We ran ωB97M-V//r2SCAN+rVV10 on the reaction Mo(CO)6 → Mo(CO)5* + CO at a full inhibitor layer of hexafluoroacetylacetone (enol) (bound by Hhfac + NH2* → C5HO2F6* + NH3; 1.7 per nm²) on amorphous Si3N4 surface with 4.3 NH2 nm⁻² and 4.3 NH nm⁻² (lateral cell area: 1.16 nm²) (remark: not checked against measurements; its edge-sharing tetrahedra may be unusually reactive; one patch of a glass that a learned potential made; the slab has a lower form) and found that its transition-state energy (relative to the separated reactants) is 1.53 eV, its activation barrier (from the adsorbed state) is 2.02 eV, its shift of the transition-state energy by the inhibitor (inhibited less uninhibited surface, each at its best site) is 0.96 eV, its reaction energy (from the separated reactants to the adsorbed products) is 1.29 eV and its reaction energy (from the separated reactants to the separated products) is 1.00 eV.

We ran transition-state theory on rev-vdW-DF2//r2SCAN+rVV10 on the reaction O-H* + MoOCl4 → O-MoOCl3* + HCl on hydroxylated monoclinic ZrO2(-111), with 4.5 bridging OH per nm² (1.33 nm² cell, gas at 10 Pa) (remark: this method missed its lab check on sticking probabilities; a lower path may exist) and found that its log10 of the reaction probability per collision (250 °C) is 0.0.

We ran scalar-relativistic r2SCAN on an isolated As⁰–Ba⁰ atom pair (lowest-energy state found, with respect to the isolated atoms) (remark: not checked against measurements) and found that its interaction energy (0.7 Å apart) is 885.0 eV, its interaction energy (0.8 Å apart) is 535.5 eV, its interaction energy (0.9 Å apart) is 334.2 eV, its interaction energy (1 Å apart) is 217.8 eV, its interaction energy (1.1 Å apart) is 146.4 eV and its interaction energy (1.2 Å apart) is 99.77 eV.

We ran r²SCAN on ZrO2:Y (Pca2₁, 6.25% cation-site substitution, 1.56% of O sites vacant for charge balance) ((111) epitaxial film, biaxial strain of 0%, alloy modelled by one Zr30Y2O63 SQS, spatially uniform switching via a tetragonal structure) (remark: the same calculation in r2SCAN+rVV10 missed its lab check; real films switch at far lower fields) and found that its intrinsic coercive field from the path's steepest slope (forward) is 7.6 MV/cm and its intrinsic coercive field from the path's steepest slope (backward) is 5.7 MV/cm.

When a Na_i center in anatase (TiO2) is calculated with HSE06 + a hydrogenic model with r2SCAN's band mass (remark: a lower state may be missing; the host's gap is unsure; this method missed its lab check), the transition level above valence band (+1/0) is 3.68 eV and the transition level below conduction band (+1/0) is 0.00 eV.

When Ru(CH3C(CH)CHC(CH2)CH3) adsorbed on Ru(10-15) is calculated with rev-vdW-DF2, the shortest bond from adsorbate Ru to surface Ru is 2.45 Å, the shortest bond from adsorbate C to surface Ru is 2.16 Å, the Ru-C bond length within the adsorbate is 2.05 Å and the longest C-C bond length within the adsorbate is 1.51 Å.

We ran transition-state theory on r2SCAN+rVV10 on the reaction HfCl4 → HfCl3* + Cl* at a full inhibitor layer of tris(dimethylamino)(methyl)silane (bound by SiMe(NMe2)3 → SiC5H15N2* + C2H6N*; 1.3 per nm²), less one molecule per cell, on pristine W(110) (A = 1.48 nm², P = 10 Pa) (remark: not checked against measurements; the product can fall back, so it assumes a further step that takes 1 s; with estimated vibrations) and found that its log10 of the net rate per site in s⁻¹, ignoring competing reactions (150 °C) is -3.2, its log10 of the net rate per site in s⁻¹, ignoring competing reactions (250 °C) is -2.5 and its log10 of the net rate per site in s⁻¹, ignoring competing reactions (350 °C) is -2.0.

When an In atom (with a share of the trapped electrons; neighbours O at 2.09, 2.18, 2.23 and 2.28 Å; nearest metal Zn at 2.81 Å; 1.86 Å from the defect) at an O vacancy (charge 0; the missing O was bonded to 2 In and 1 Zn; nearest metals Zn at 1.6 Å, In at 1.9 Å, In at 1.9 Å, Ga at 3.3 Å and Zn at 3.6 Å) in a-InGaZnO4 (cooling rate 3 K/ps) is calculated with LAK on r2SCAN geometries (remark: such values missed their lab check, which had only other elements; a learned potential made the glass), the quadrupole coupling C_Q of ¹¹⁵In is 136 MHz and the field-gradient asymmetry η is 0.89.

We ran HSE06 ΔSCF on r2SCAN+rVV10 geometries on a C atom (bonded to O and 2 C; one of 2 alike) of intact adsorbed acetylacetone (enol) on a-HfO2 with OH coverage of 6.7 nm⁻² (at a coverage of 0.84/nm²) (remark: its lab check passed, but had no case like this; one small patch, and a learned potential made the glass; less sure, as electrons probably drifted into a level that the hole pulls down) and found that its core-level C 1s binding energy (from the vacuum level of the adsorbate-free surface, calibrated to one measured line) is 292.59 eV.

We ran binary-encounter-Bethe (BEB) theory on Hartree-Fock orbitals with an ωB97M-V threshold on gaseous ZnEt(NHtBu) (name: (tert-butylamido)(ethyl)zinc) (remark: not checked against measurements) and found that its electron-impact ionization rate coefficient (Maxwellian electrons, kT = 2 eV) is 6.5e-16 m³/s, its electron-impact ionization rate coefficient (Maxwellian electrons, kT = 3 eV) is 4.5e-15 m³/s, its electron-impact ionization rate coefficient (Maxwellian electrons, kT = 5 eV) is 2.7e-14 m³/s and its electron-impact ionization rate coefficient (Maxwellian electrons, kT = 10 eV) is 1.4e-13 m³/s.

When gaseous TiCl4(OMe2) (name: tetrachloro(dimethyl ether)titanium) is calculated with PBE0-D3(BJ)//ωB97X-D3(BJ) (remark: not checked against measurements), the vertical ionization energy is 10.40 eV, the adiabatic ionization energy is 9.52 eV, the vertical electron affinity is 2.15 eV, the adiabatic electron affinity is 2.67 eV and the anion vertical detachment energy is 3.07 eV.

When LaPt2Ge2 (space group P21/c) (r2SCAN structure, axes b < c < a) is calculated with r2SCAN with spin–orbit coupling, the product ρλ of resistivity and mean free path (constant mean free path, from the conductivity's mean over directions) is 22.5 ×10⁻¹⁶ Ω m².

When gaseous WF5(NHMe) (name: pentafluoro(methylamido)tungsten) is calculated with r2SCAN-D4//ωB97X-D3(BJ) (remark: not checked against measurements), the vertical ionization energy is 10.41 eV, the vertical electron affinity is 1.69 eV, the adiabatic electron affinity is 2.19 eV and the anion vertical detachment energy is 2.63 eV.

We ran r2SCAN on r2SCAN+rVV10 geometries on a surface Al atom (bonded to 6 Ni and 3 Al, and to Cl and Mo of the adsorbate; 0.1 Å above the adsorbate-free surface's top heavy atom) beside reacted MoOCl4 (split into Cl3MoO (on Al and Ni) and Cl (on Al and Ni)) on bare, unpassivated (110) NiAl (at a coverage of 1.08/nm²) (remark: other products may be lower) and found that its Bader charge of Al (ground state) is 1.77 e and its Bader charge of Al (with the core hole, counting its charge) is 0.29 e.

When Hf_Al-V_Al in wurtzite AlN (in the most stable geometry along its diffusion pathway) is calculated with HSE (remark: a rival form or path lies close; not checked against measurements), the relaxation volume (charge -2, Fermi level at the valence band top) is 10.2 Å³ and the relaxation volume (charge -2, Fermi level at the conduction band bottom) is -3.8 Å³.

When gaseous WF(OH) (name: fluoro(hydroxo)tungsten) is calculated with ωB97X-D3(BJ) (remark: a ground state's spin is unsure), the Hirshfeld charge on the W atom is 0.27 e, the Hirshfeld charge on the F atom is -0.21 e, the Hirshfeld charge on the hydroxo ligand is -0.07 e, the Hirshfeld spin population on the W atom is 2.02, the Hirshfeld spin population on the F atom is -0.01 and the Hirshfeld spin population on the hydroxo ligand is -0.01.

When an O atom (bonded to 3 Rh of the surface) of reacted O3 (split into O (on Rh) and O2 (on Rh)) on bare Rh(111) surface (at a coverage of 1.01/nm²) is calculated with r2SCAN ΔSCF on r2SCAN+rVV10 geometries (remark: other products may be lower), the core-level O 1s binding energy (from the Fermi level, calibrated to one measured line) is 529.80 eV.

We ran HSE06 + one-dimensional multiphonon theory on a P_Si center in HfSiO4 (space group I4_1/amd) (net spin moment: 0 μB for charge +1, 1 μB for charge 0) (remark: one charge is never the lowest (negative U); the carrier changes its orbital on the way; from an extrapolated curve; other routes probably dominate; such values missed their lab check badly, and real capture can be far faster) and found that its direct multiphonon capture cross-section at 300 K (electron capture at charge +1) is 2.6e-20 cm², its direct multiphonon capture cross-section at 150 K (electron capture at charge +1) is 2.5e-24 cm², its direct multiphonon capture cross-section at 450 K (electron capture at charge +1) is 2.9e-18 cm², its direct multiphonon capture coefficient at 300 K (electron capture at charge +1) is 1.2e-13 cm³/s and its activation energy of the capture cross-section near 300 K (electron capture at charge +1) is 0.34 eV.

We ran transition-state theory on ωB97M-V//r2SCAN+rVV10 with a CCSD(T) cluster correction on the reaction C2H4(g) → C2H4* (addition to dangling bonds; one C atom bonds to each site) at the two atoms of one dimer (bare Ge and bare Ge) on otherwise H-covered Si(001)-2×1 (2.36 nm² cell) (remark: r2SCAN+rVV10 missed its lab check on barriers) and found that its log10 of the rate of crossing the barrier in s⁻¹ (from the gas at 1 Torr, per free site, 400 °C) is 2.6, its log10 of the rate of crossing the barrier in s⁻¹ (from the gas at 1 Torr, per free site, 600 °C) is 2.4, its log10 of the rate of crossing the barrier in s⁻¹ (from the gas at 1 Torr, per free site, 800 °C) is 2.4, its log10 of the rate of crossing the barrier in s⁻¹ (from the gas at 1 Torr, per free site, 1000 °C) is 2.4, its log10 of the rate constant of crossing the barrier in s⁻¹ (from the adsorbed state, 400 °C) is 9.0 and its log10 of the rate constant of crossing the barrier in s⁻¹ (from the adsorbed state, 600 °C) is 9.7.

When an isolated Ni⁰–Zr⁰ atom pair (lowest-energy state found, with respect to the isolated atoms) is calculated with scalar-relativistic LDA (remark: not checked against measurements), the interaction energy (2 Å apart) is -4.930 eV.

We ran PBE0-D3(BJ)//ωB97X-D3(BJ) on the gas-phase dissociative ionization e⁻ + SnMe(OH)2 → SnMe(OH)⁺ + OH + 2 e⁻ (remark: not checked against measurements) and found that its thermochemical threshold energy at 0 K is 10.52 eV.

When CH3NC adsorbed on Ru/Si-terminated CsCl-type RuSi(110) is calculated with rev-vdW-DF2 (remark: this method missed its lab check), the formation energy (against CH4(g), NH3(g) and H2(g)) is 2.55 eV.

We ran rev-vdW-DF2//r2SCAN+rVV10 on adsorbed HfCl4 on amorphous SiO2 at an OH coverage of 4.1 groups per nm² (intact molecule, surface coverage 0.69 nm^-2) (remark: the same calculation in r2SCAN+rVV10 missed its lab check; distant slab atoms move, so it may depend on the cell's size; one small patch, and a learned potential made the glass; the surface is metastable, as it has a lower form) and found that its adsorption energy (negative if bound) is -1.04 eV.

When the aqueous cleavage of the Si-O bond of SiF3-OB(OH)2 (a cluster model of borosilicate glass) by HF2⁻ (3 further explicit waters, etchant at 1 mol/L, associative path) is calculated with PBE0-D3(BJ)/SMD//B3LYP-D4 (remark: this method missed its lab check; no saddle was found, so a constrained structure stands in for it), the Gibbs energy of the first transition state relative to the separated reactants (Si-F forms, 25 °C) is 19.7 kJ/mol.

When an isolated Ne⁰–Y⁰ atom pair (most stable electronic state found) is calculated with scalar-relativistic r2SCAN, the highest occupied orbital energy (3 Å apart) is -3.14 eV and the highest occupied orbital energy (3.25 Å apart) is -3.16 eV.

We ran HSE06 ΔSCF on r2SCAN+rVV10 geometries on a C atom (bonded to H and 2 C; one of 3 alike) of intact adsorbed pyridine on clean α-Al2O3(0001) surface (at a coverage of 0.73/nm²) (remark: not checked against measurements; less sure, as electrons probably drifted into a level that the hole pulls down) and found that its core-level C 1s binding-energy shift (relative to C bonded to H and 2 C in gaseous pyridine, 1.39 and 1.39 Å from its heavy neighbours) is 0.70 eV.

We ran GGA-PBEsol on an isolated Ru adatom on 2 ML of pseudomorphic Ni on Cu(100) (remark: the added element's arrangement is assumed) and found that its distance to the nearest Ni atom (at the easiest hop's saddle) is 2.20 Å, its height above the clean surface's outermost atom (at the easiest hop's saddle) is 1.57 Å, its Bader charge (at the easiest hop's saddle) is 0.07 e and its magnitude of its Hirshfeld spin moment (at the easiest hop's saddle) is 2.27 μB.

We ran r2SCAN-D4//ωB97X-D3(BJ) on the reaction RuHCl(g) + e⁻ → RuH⁺(g) + Cl⁻(g) + e⁻ (remark: not checked against measurements; a ground state's spin is unsure) and found that its thermochemical threshold energy at 0 K is 8.39 eV.

We ran RPBE//rev-vdW-DF2 on AlH3Cl* → AlH2Cl* + H* on the Al-terminated θ-CuAl2(001) surface and found that its activation barrier from the adsorbed reactant is 0.49 eV.

When an O atom (bonded to 1 In and 3 Zn; 1.85 Å from the defect) at interstitial H (charge -1; as a hydroxyl; nearest metals Zn at 2.2 Å, Zn at 2.4 Å, Zn at 2.4 Å, In at 2.6 Å and Zn at 2.7 Å) in amorphous In-Zn-O with In:Zn = 1:3 is calculated with LAK on r2SCAN geometries (remark: such values missed their lab check; a learned potential made the glass; it may ionize in a larger cell; metals trap two of the electrons, and in HSE06 such forms are almost never as stable as charge +1; includes a lasting rearrangement of the glass), the quadrupole coupling C_Q of ¹⁷O is 2.87 MHz.

When gaseous CF3CH2OH (name: 2,2,2-trifluoroethanol) is calculated with binary-encounter-Bethe (BEB) theory on Hartree-Fock orbitals with an ωB97M-V threshold (remark: not checked against measurements), the total electron-impact ionization cross section at 100 eV is 8.00 Å², the total electron-impact ionization cross section at 200 eV is 7.31 Å², the total electron-impact ionization cross section at 500 eV is 4.80 Å² and the total electron-impact ionization cross section at 1000 eV is 3.05 Å².

When Pca21-phase ZrO2 doped with 12.5% Al and 6.25% Ge (cation-site basis) and containing 3.12% compensating O vacancies (O-site basis) (σ = 0, single SQS configuration, Zr26Al4Ge2O62) is calculated with GGA-PBEsol (remark: not checked against measurements; the polar phase is strongly distorted), the calculated band gap (counting any defect levels) is 3.62 eV.